Calculated properties

## MgCoSb [F-43m]
LDA results
compression modulus: 107 GPa

## Fe4HfSi3 [P4/mmm], (001) plane strained biaxially by -3%
PBEsol+DMFT results
largest long-lived d-shell local moment in the paramagnetic state: 0.127 μB
largest equal-time local magnetic moment of any d shell: 1.586 μB
m*/m_band: 1.319

## Hf3ZrAu4Al4 [Imm2]
PBEsol results
remark: doubtful: it relaxed to a cell whose proportions differ from the given one's by over 8%
volume per atom: 17.8 Å³/atom

## Zr4Ta4SiGe3 [Amm2]
r2SCAN results
volume per atom: 18.5 Å³/atom

## Cu2ZnIn2Se5 [Cm]
MACE-MPA-0+D3(BJ) (machine-learned potential) results
E_f: -0.46 eV atom⁻¹

## BaSrZr2O6 [Imm2]
rSCAN results
remark: doubtful
orientationally averaged effective hole mass (harmonic average): 2.389 m0

## Ga3TeSe2 [Cm], (001)-plane biaxial strain: +1%, cell clamped out of plane
HSE06+D3(BJ) results
calculated smallest valence-to-conduction band gap at the same k-point: 1.423 eV
E_strained − E_unstrained: 1.324 meV per atom
mean in-plane stress (negative in compression): 0.800 GPa

## CaLiYIn [F-43m], in the CaLiScIn lattice
HSE06 results
remark: without LO-TO splitting
highest phonon wavenumber at q = 0 (without LO–TO splitting): 292 cm⁻¹

## RuCoAl [Cmcm], -1.6% biaxial strain in the (001) plane
HSE06 results
magnetic moment per atom: 0.94 μB per atom

## TaNb2P3 [Imm2]
SevenNet-l3i5+D3(BJ) (machine-learned potential) results
compression modulus: 197 GPa

## LuInB2O6 [R-3]
PBEsol results
compression modulus: 160 GPa

## CuBC4N4 [P-43m], +2.4% biaxial strain in the (111) plane
HSE06 results
calculated VBM–CBM gap: 4.76 eV